Computed values

formula	case	theory	remark	E$_{des}$(product) [eV]
amorphous SiO2 with 4.1 OH per nm²	etch step (*O)3Si(OH) + H2O(g) + H2O(g) → (*O)2Si(OH)2 + *OH + H2O(g) (H2O breaking the Si-O back bond, with a second H2O as the proton's relay), at a site where one Si atom starts bonded to O at 1.59, O at 1.61, O at 1.64, O at 1.65 Å, 1.45 nm² cell	RPBE//r2SCAN+rVV10	not checked against measurements; a better way to the gas may need less; one patch of a glass that a learned potential made; one site of one small amorphous model; the surface is metastable, as it has a lower form	0.25